Calculated properties

- CH<sub>3</sub>CH<sub>2</sub>I* → CH<sub>2</sub>CH<sub>2</sub>I* + H* on Mo(110) already carrying 3.6 × 10¹⁴ PF<sub>3</sub>/cm², surface cell area 1.12 nm²: rev-vdW-DF2 (remark: the saddle is mainly another motion than the bond's breaking; further bonds break past the saddle) d(C–H) at the transition state for the bond being cleaved 1.12 angstrom, magnitude of the imaginary vibrational wavenumber at the saddle point, slab kept rigid 107 1/cm, total net Bader charge of the adsorbed species in the TS geometry -0.20 e, zero-point energy contribution to the forward activation barrier -0.08 eV
- insertion reaction Ta(CH<sub>3</sub>)<sub>3</sub>Cl<sub>2</sub> + GeH<sub>2</sub> → Ta(GeH<sub>2</sub>Cl)(CH<sub>3</sub>)<sub>3</sub>Cl in the gas phase: ωB97X-D3(BJ) internuclear separation of the reacting Ta–Cl bond in the first reactant 2.33 angstrom, Mayer bond index for the Ta-Cl bond that reacts in the first reactant 1.11, Ta partial charge in the first reactant (Hirshfeld scheme) 0.68 e
- carbon (Fd-3m), W substitutional (W<sub>C</sub>), charge +1, spin 1/2, about D2d symmetry, nucleus: C with 4 C at 1.50 to 1.56 Å, 2.61 Å from the atom with the most spin, mean of 8 alike: PBEsol on HSE06 geometries ¹³C Fermi contact term a 34.8 MHz, ¹³C anisotropic hyperfine parameter b (A∥ = a + 2b) 2.44 MHz, spin-up minus spin-down electron count in the atom's Voronoi cell 0.020 electrons
- the aqueous cleavage of the Si-O bond of Si(OH)2F-OSiH3 (a cluster model of SiO2) by H3PO4 with H3O⁺, 3 further explicit waters, etchant at 1 mol/L, its parts already together, associative path: B3LYP-D4/C-PCM (remark: this method missed its lab check) free-energy increase ΔG at 25 °C between the two states identified by ωB97M-V as setting the barrier 60.3 kJ mol⁻¹
- cleavage of the Si–O bond by HF in water for the SiF<sub>3</sub>-OSi(OH)<sub>3</sub> cluster model of SiO<sub>2</sub>, 2 additional explicit H₂O, etchant at 1 mol L⁻¹, associative reaction path: ωB97M-V/C-PCM//B3LYP-D4 (remark: this method missed its lab check) Gibbs free energy change from the separated reactants to the product complex at 25 °C 32.4 kJ mol⁻¹
- the reaction CHCHO* → CHCO* + H* on Rh(100): rev-vdW-DF2 (remark: this method missed its lab check) intrinsic activation energy of the surface step, from the adsorbed reactant 0.63 eV
- wurtzite AlN (P63mc), Mg on Al's site next to Ti on Al's site, charge -1, spin 1/2, about Cs symmetry, nucleus: Ti with 4 N at 1.90 to 2.09 Å, part of the defect and with the most spin: PBEsol on HSE06 geometries (remark: not checked against measurements) ⁴⁷Ti QCC 24.4 MHz
- hexafluoroacetylacetone in its enol form on a pristine GaN(10-10) surface, molecular adsorption, coverage 1.01 nm⁻²: rev-vdW-DF2//r2SCAN+rVV10 (remark: not checked against measurements; at best metastable, as a reacted form is lower in r2SCAN+rVV10) adsorption energy (negative if bound) -2.31 eV
- amorphous phase of In-Ga-Zn-O with 1:4:1 cation stoichiometry, O atom (of a hydroxyl; neighbours Ga at 1.84 Å (which has 5 O), Zn at 1.93 Å (4 O); H at 0.993 Å; 0.99 Å from the defect) at interstitial H (charge +1; as a hydroxyl; nearest metals Zn at 2.5 Å, Ga at 2.5 Å, Ga at 2.6 Å, Zn at 2.6 Å and Ga at 2.7 Å): r2SCAN ΔSCF (remark: a learned potential made the glass; without the cell's charged background, about 0.2 eV higher per unit of positive charge) core-electron binding energy shift ΔCEBE of O 1s from the O mean in the defect-free film 0.80 eV
- carborundum (F-43m), tensile loading in the [210] direction, uniaxial stress state: GGA-PBEsol true stress σ at a tensile strain of 1% 3.94 GPa, true stress σ at a tensile strain of 2.5% 9.75 GPa, true stress σ at a tensile strain of 5% 19.0 GPa, true stress σ at a tensile strain of 7.5% 27.6 GPa, true stress σ at a tensile strain of 10% 35.3 GPa, true stress σ at a tensile strain of 12.5% 41.8 GPa
- unterminated amorphous Al<sub>2</sub>O<sub>3</sub>, one impact of a neutral 35 eV Ar atom, normal incidence, impact parameters 0.79 Å to O (0.6 Å deep) and 0.88 Å to Al (1.2 Å deep), slab at 0 K, depth measured from the topmost host atom, positive inward: r2SCAN molecular dynamics (remark: one trajectory, not a mean; a learned potential made the glass) kinetic energy of the projectile at t = 42.8 fs 1.51 eV, kinetic energy of the projectile at t = 66.4 fs 1.64 eV, kinetic energy of the projectile at t = 109.7 fs 1.94 eV, kinetic energy of the projectile at t = 130.4 fs 1.99 eV, kinetic energy of the projectile at t = 149.7 fs 2.01 eV, kinetic energy of the projectile at t = 191 fs 2.00 eV
- interstitial-type O defect near the boundary of non-crystalline HfO<sub>2</sub> on non-crystalline InGa<sub>3</sub>Zn<sub>2</sub>O<sub>8</sub>, 1.1 Å into amorphous InGa<sub>3</sub>Zn<sub>2</sub>O<sub>8</sub> from interface 1, bonded to 1 Hf + 1 O at charge +2 and to 1 Ga + 1 Hf + 1 In at charge -2: HSE (remark: one site in one model; this method missed its lab check) one third of the trace of the 17O hyperfine tensor A, atom with the most spin, charge state +2 -45.3 MHz
- ordered Ga<sub>0.5</sub>Al<sub>0.5</sub>Sb (P-4m2), Cl in an interstitial position (Cl<sub>i</sub>), ordered compound, μ<sub>i</sub> set to the pure elements: HSE (remark: a lower state may be missing; not checked against measurements) formation energy (E<sub>F</sub> = E<sub>g</sub>/2) 0.69 eV, most stable charge state with the Fermi level at midgap -1 e, formation energy (charge +1, Fermi level at VBM) 0.41 eV, formation energy (charge -1, Fermi level at VBM) 1.24 eV
- V_C near the SiO<sub>2</sub>/4H-SiC(1-100) interface, 4-fold Si-coordinated site in 4H-SiC, 3.8 Å away from interface 2: r²SCAN (remark: one site in one model; the same calculation in HSE06 missed its lab check) +2/+1 CTL referenced to the 4H-SiC VBM 0.97 eV, +1/0 CTL referenced to the 4H-SiC VBM 1.24 eV, 0/-1 CTL referenced to the 4H-SiC VBM 2.25 eV, -1/-2 CTL referenced to the 4H-SiC VBM 2.31 eV
- Ge(111):H (1 H per top Ge), etch step (*Ge)SiCl3 + HF(g) → *GeH + SiCl3F(g) (HF breaking the last Si-Ge back bond), 1.25 nm² surface cell: HSE06-D3(BJ)//r2SCAN+rVV10 (remark: not checked against measurements) E<sub>ads</sub> of the reactant (negative if bound) -0.19 eV, ΔE (separated reactants → separated products) -0.46 eV, E(adsorbed products) − E(separated reactants) -0.80 eV, desorption energy E<sub>des</sub> of the volatile product 0.34 eV
- threefold-coordinated Ge atom bonded to two Ge and one O, close to the Al<sub>2</sub>O<sub>3</sub>/Ge(001) interface, 0.9 Å into the Ge from interface 1, the upper (001) face of Ge against Al2O3, total charge 0, reaction: Ge• + HF → Ge-F + H: r²SCAN (remark: one path at one site in one model; the released atom ends up bonded, not free; the products have a lower arrangement; only H's modes are counted; not checked against measurements) ZPE correction to the forward barrier (H) -0.164 eV, zero-point vibrational energy (ZPVE) correction to the forward barrier height, deuterium case -0.116 eV, zero-point vibrational energy correction to the reverse activation barrier, ordinary hydrogen (¹H) -0.102 eV, zero-point correction to the reverse barrier with deuterium -0.072 eV, reaction ZPE change, products minus reactants, with ¹H -0.062 eV, ΔE<sub>ZPE</sub> (reaction, D) -0.044 eV